{"formula": "SnGeSTe", "sg": "Pm", "case": "neutral V_Ge defect, 32-atom cell, μi = μi(pure element)", "xc": "AM05", "remark": "doubtful: it includes the strain energy of another functional's geometry", "defect formation energy [eV]": -0.7}
{"formula": "TaMo6", "sg": "I4/mmm", "xc": "SevenNet-0 (machine-learned potential)", "formation energy from the elements [eV/atom]": -0.1}
{"formula": "VMo2NbSe8", "sg": "P-6m2", "case": "neutral H interstitial, 36-atom cell, from the pure elements", "xc": "rVV10", "defect formation energy [eV]": 0.0}
{"formula": "NaBiF6", "sg": "R-3", "case": "Mg_Na defect, 1/4 substitution", "xc": "PBEsol+D3(BJ)", "remark": "doubtful: it includes the strain energy of another functional's geometry", "energy of substitution [eV]": -3.0}
{"formula": "Mn2Ga2Si", "sg": "P-3m1", "xc": "SevenNet-0 (machine-learned potential)", "formation energy from the elements [eV/atom]": -0.2}
{"formula": "Cs2NiCl5", "sg": "I4mm", "case": "(100) surface, 14.4 Å film", "xc": "hybrid DFT (HSE06)", "VBM depth below vacuum [eV]": 7.4}
{"formula": "Zr2Ti2VN5", "sg": "I4mm", "xc": "PET-OMat-S (machine-learned potential)", "lowest zone-center optical phonon frequency (negative if imaginary) [cm^-1]": 103.9}
{"formula": "Lu3Sc3In2O", "sg": "Fmm2", "xc": "DFT (r2SCAN)", "volume per atom [Å³/atom]": 22}
{"formula": "Y3RhGa3Sn2(10-10) surface", "sg": "P-62m", "case": "film 12.4 angstroms in thickness", "xc": "hybrid DFT (HSE06)", "work function Φ [eV]": 3.4}
{"formula": "Y3Pd3Zn2Cd", "sg": "Amm2", "xc": "DFT (r2SCAN)", "mean nearest-neighbour (NN) distance of cadmium for a coordination number of 4 [Å]": 2.813}
{"formula": "BaRu4Sb12", "sg": "Im-3", "case": "Co substituting for Ru, 1 in 8", "xc": "DFT (r2SCAN)", "cell parameter a [Å]": 9.353, "mean dopant–neighbour distance over the 6 closest atoms [Å]": 2.592, "ΔV/V (per-atom volumes) [%]": -0.828}
{"formula": "LuTlPo2", "sg": "R-3m", "xc": "DFT (r2SCAN)", "calculated minimum vertical band gap [eV]": 1.194}
{"formula": "Zr2MoRh", "sg": "P4/mmm", "case": "W_Mo defect, 1/8 substitution", "xc": "DFT (r2SCAN)", "cell parameter a [Å]": 3.307, "lattice constant c [Å]": 6.612, "mean dopant–neighbour distance over the 8 closest atoms [Å]": 2.869, "ΔV/V (per-atom volumes) [%]": 0.079}
{"formula": "Cs4PtO4", "case": "(010) film, about 13 Å thick (on the ordered crystal's own axes)", "xc": "DFT-PBEsol", "cell parameter a [Å]": 6.608, "b [Å]": 10.18, "average nearest-neighbor distance [Å]": 2.320, "thickness d from the bottommost to the topmost atom [Å]": 12.22}
{"formula": "HfGe3Si2N8", "sg": "R3m", "case": "neutral V_N defect (next to 2 Ge and 2 Si), 28-atom cell, μi = μi(pure element)", "xc": "DFT (LDA)", "remark": "doubtful: it includes the strain energy of another functional's geometry", "defect formation energy [eV]": 4.1}
{"formula": "stannite-type Ag2ZnSnS4", "case": "Cd_Ag defect, 1/8 substitution", "xc": "vdW-DF2", "remark": "doubtful: it includes the strain energy of another functional's geometry", "energy of substitution [eV]": -0.8}